DFT results

- tetragonal LuOF (space group P4/nmm, No. 129): HSE06+D3 computed smallest direct gap 6.52 eV, crystal density 9.30 g/cm^3, energy relative to the most stable decomposition products 30 meV atom⁻¹
- monoclinic PbBeGeO4 (space group Cm, No. 8): HSE computed smallest direct gap 5.23 eV
- monoclinic Li3NbO4 (space group P21/m, No. 11): HSE computed smallest direct gap 6.88 eV
- monoclinic RbAuBr4 (space group C2/c, No. 15): r2SCAN+rVV10 computed smallest direct gap 1.70 eV
- trigonal VO2F (space group P31, No. 144): r2SCAN+U computed smallest direct gap 2.54 eV
- monoclinic NiVO(AsO4) (space group C2/c, No. 15): r2SCAN+U computed smallest direct gap 1.40 eV
- trigonal BiHfSbO6 (space group P312, No. 149): HSE computed smallest direct gap 3.77 eV, crystal density 8.08 g/cm^3, energy relative to the most stable decomposition products 68 meV atom⁻¹
- Pb2Mn3O8 (space group C2/m): r2SCAN+U+rVV10 computed smallest direct gap 1.42 eV
- orthorhombic NaBiO2 (space group Fdd2, No. 43): HSE computed smallest direct gap 2.46 eV
- tetragonal BaMnBeAs2 (space group P4/nmm, No. 129): HSE computed smallest direct gap 0.86 eV
- monoclinic Cu2ZnSnS4 (space group Pm, No. 6): HSE computed smallest direct gap 0.42 eV
- orthorhombic La(CN2)F (space group Cmcm, No. 63): HSE computed smallest direct gap 3.95 eV